DFT results

monoclinic Sn₅Ge₃Te₄ (space group Cm, no. 8) by hybrid DFT (HSE06) (remark: doubtful: it includes the strain energy of another functional's geometry) → formation energy referenced to the Cmcm phases of Sn₂Te and Ge₂Te 62.34 meV atom⁻¹